First-principles data

## cubic diamond (C), neutral lattice vacancy, 54-atom cell, from the pure elements
Tersoff (force field) results
defect formation enthalpy ΔHf: 2.6 eV
expt.: C (graphite, P63/mmc): vacancy formation energy = 7 eV (for C)